Computed values

Compound & Space group & System & experiment & Functional & Result \\
\hline
InGaAl2N4 & Amm2 & neutral In vacancy, 32-atom cell & - & r2SCAN & mean radial displacement of the defect's first coordination shell (positive outward) 0.043 Å; maximum atomic displacement in the host lattice 0.111 Å \\
Sn$_{4}$CuCo & R$\bar{3}$m & (11$\bar{2}$0) face, 6.6 Å film & - & HSE06 & calculated energy band gap 0.0 eV \\
sphalerite-type cadmium selenide & - & Ti substituting for Cd (Ti$_{Cd}$), 1 in 16 & - & r2SCAN+rVV10 & ΔE$_{sub}$ -0.2 eV \\
β-magnesium orthosilicate & - & Ge substituting for Si (Ge$_{Si}$), 1 in 4 & undoped Mg2SiO4 (forsterite, Pnma): band gap 8.8 eV (298 K, approximate value) & HSE06 & calculated widest band gap in the vicinity of the Fermi level 6.025 eV; calculated HOMO-LUMO energy gap ΔE$_{HL}$ 6.025 eV \\
Ni$_{3}$Fe$_{2}$Hf & Imm2 & - & - & r2SCAN & Poisson's ratio (Hill) 0.325; isotropic aggregate V$_{P}$ 5.168 km/s; polycrystalline shear wave velocity 2.629 km/s; Debye characteristic temperature from elastic data 376.3 K \\
LiSnBr3 & R3c & Ge substituting for Sn, 1 in 8 & - & DD-PBE0 & calculated widest band gap in the vicinity of the Fermi level 4.593 eV; calculated HOMO-LUMO energy gap ΔE$_{HL}$ 4.593 eV \\
Pd2AgZn & Fm-3m & neutral Pd-on-Ag antisite, 32-atom cell & - & LDA (VWN) & density of states within about 0.4 eV of the Fermi energy 0.262 states/eV per atom \\
InSbS & C2/m & O substituting for S (O$_{S}$), 1 in 12 & - & B1WC & calculated widest band gap in the vicinity of the Fermi level 1.588 eV; calculated HOMO-LUMO energy gap ΔE$_{HL}$ 1.588 eV \\